We ran rVV10 on silver(II) hexafluoroantimonate (space group P1̄) ((001) plane strained biaxially by -0.8%) (remark: doubtful: the average over energy may be far from the value at the Fermi level itself, and can even change the other way) and found that its near-Fermi-level density of states (DOS, window half-width ≈ 0.4 eV) is 0.264 states/eV per atom. When Ru₂Pu (space group P6₃/mmc) is calculated with r²SCAN (remark: doubtful), the near-Fermi-level density of states (DOS, window half-width ≈ 0.4 eV) is 1.378 states/eV per atom, the DOS spin polarization near E_F is 46.51 %, the G_H is 22.72 GPa, the Young's modulus E in the Hill approximation is 65.23 GPa, the elastic tensor component C11 is 228.2 GPa and the elastic tensor component C12 is 155.7 GPa. We ran rev-vdW-DF2 on Co₈MoNb₂Ta (space group P3m1) and found that its near-Fermi-level density of states (DOS, window half-width ≈ 0.4 eV) is 1.516 states/eV per atom, its DOS spin polarization near E_F is -2.87 % and its max. atomic spin moment m_s is 0.276 μB. When ordered FeCoPd₂As₁.₅P₀.₅ (space group Fmm2) is calculated with r²SCAN, the near-Fermi-level density of states (DOS, window half-width ≈ 0.4 eV) is 0.744 states/eV per atom. When ordered Zr₀.₅Ti₃.₅AuAg (space group I4mm) ((001) plane strained biaxially by +0.75%) is calculated with PBEsol, the near-Fermi-level density of states (DOS, window half-width ≈ 0.4 eV) is 0.753 states/eV per atom, the strain energy per atom is 0.445 meV/atom and the half-trace of the in-plane stress tensor (compression negative) is 0.688 GPa. When Cu₂Ni₃Co₃Nb₄ (space group Pm) ((001) plane strained biaxially by +0.8%) is calculated with r²SCAN, the near-Fermi-level density of states (DOS, window half-width ≈ 0.4 eV) is 1.199 states/eV per atom, the strain energy per atom is 2.101 meV/atom and the half-trace of the in-plane stress tensor (compression negative) is 3.206 GPa. We ran LDA on LiNbIrAl (space group P4/nmm) and found that its near-Fermi-level density of states (DOS, window half-width ≈ 0.4 eV) is 0.569 states/eV per atom. When Ti₃Te₄ (space group P6₃/m) is calculated with rMS-RPBEl, the near-Fermi-level density of states (DOS, window half-width ≈ 0.4 eV) is 0.685 states/eV per atom.